First-principles data

Al4PAs2Sb [Pm], neutral As interstitial, 32-atom cell / HSE06@PBE / total spin moment ms of the cell 1 μB / highest spin magnetic moment among all atomic sites 0.185 μB
Al5GaSb6 [Pm], neutral point defect V_Sb (site 3 of 6), supercell of 24 atoms / PBE+D3(BJ) (remark: doubtful) / total spin moment ms of the cell 0.323 μB / highest spin magnetic moment among all atomic sites 0.067 μB